Calculated properties

formula, system, method, remark, bulk energy difference ΔE (equally strained parent crystal minus unstrained monoclinic P21/c) [meV per cation]
free-standing (110) slab of tetragonal (P42/nmc) HfO2 with 6 cation layers, "clean surfaces, relaxed under symmetry constraints at biaxial strain ε = +1.5%, indices of the 3.6 × 3.6 × 5.2 Å bulk cell", r²SCAN on r²SCAN+rVV10 geometries, not checked against measurements, 159.3